DFT results

Calculations on the (001) BaPd2S4 surface in P21/m (a half-occupied layer of Ba2S2 termination above S, from the bulk band edges) with r2SCAN yield an IP of 3.9 eV.